First-principles data

Q: What does ωB97X-D3(BJ) give for gaseous As(SMe)3⁺ (doublet, cation of: tris(methanethiolato)arsine)?
A: The As-S distance (center to ligand) is 2.157 Å and the S-As-S angle is 107 degrees.